Simulation summary

Calculations on non-crystalline In0.63Sn0.32Mg0.05O1.635 with r2SCAN+rVV10 (remark: a learned potential made the glass) yield a density (d) of 6.624 g/cc, a Young's modulus of elasticity of 113.117 GPa, an average cation CN of 5.655, a bond length (mean) of 2.124 Å and an energy of formation ΔEf of -1.825 eV/atom.
With r2SCAN+rVV10, we obtain for non-crystalline Al0.52Mg0.24Zr0.24O1.5 (remark: a learned potential made the glass) a density (d) of 3.858 g/cc, a Young's modulus of elasticity of 149.682 GPa, an average cation CN of 5.130, a bond length (mean) of 1.957 Å and an energy of formation ΔEf of -3.279 eV/atom.
Calculations on non-crystalline Si0.48Y0.44Ta0.08OxNy (N/(N+O) = 0.3) with a learned potential yield a mass per unit volume of 4.442 g/cc, an atomic density of 75.518 atoms/nm³ and an average cation coordination of 5.273.
With r2SCAN+rVV10, we obtain for amorphous Nb76Ti24 oxide (remark: a learned potential made the glass) a mass per unit volume of 4.25 g/cc.
With a learned potential, we obtain for non-crystalline As16Se45Si9Te30 a mass per unit volume of 4.447 g/cc, an atomic density of 30.319 atoms/nm³ and a mean number of nearest neighbours per atom of 2.386.
With r2SCAN+rVV10, we obtain for non-crystalline Si0.85Al0.15OxNy (N/(N+O) = 0.62) (remark: a learned potential made the glass) a density (d) of 2.802 g/cc, a Young's modulus of elasticity of 173.709 GPa, an average cation CN of 4.017, a bond length (mean) of 1.726 Å and an energy of formation ΔEf of -1.726 eV/atom.
Calculations on non-crystalline Ge30Se33Te37 with r2SCAN+rVV10 (remark: a learned potential made the glass) yield a density (d) of 4.841 g/cc, a Young's modulus of elasticity of 17.683 GPa, a mean number of nearest neighbours of 2.627, a bond length (mean) of 2.525 Å and an energy of formation ΔEf of -0.062 eV/atom.
With r²SCAN, we obtain for a-Zr0.75Mo0.25 (remark: a learned potential made the glass) a mass per unit volume of 7.20 g/cc.
With r2SCAN+rVV10, we obtain for amorphous Al31Bi17Ge11Te41 oxide (remark: a learned potential made the glass) a density (d) of 5.331 g/cc, a Young's modulus of elasticity of 54.942 GPa, an average cation CN of 4.386, a bond length (mean) of 1.965 Å and an energy of formation ΔEf of -1.810 eV/atom.
Calculations on amorphous Si49Sr26Sc25 oxynitride with 22% N with a learned potential yield a mass per unit volume of 3.451 g/cc, an atomic density of 72.461 atoms/nm³ and an average cation coordination of 5.210.
Calculations on non-crystalline Ge14Se63Si23 with r2SCAN+rVV10 (remark: a learned potential made the glass) yield a mass per unit volume of 3.58 g/cc.
With r2SCAN+rVV10, we obtain for non-crystalline Nb0.69Ti0.31O2.345 (remark: a learned potential made the glass) a mass per unit volume of 4.19 g/cc.